Simulation summary

fluorinated anatase TiO$_2$(001) slab, terminal F density 4.7 nm⁻², etch step *TiF + HF(g) → *TiF-F + H (on 1 O) (HF splitting its H-F bond), lateral cell area of 1.28 nm² | r²SCAN+rVV10 (remark: the saddle covers only a later part of the step) | Bader charge of the reacting Ti atom at the transition state: 2.41 e | Bader charge of the reacting O atom at the transition state: -1.20 e | Bader charge of the reacting F atom at the transition state: -0.72 e | Bader charge of the reacting H atom at the transition state: 0.70 e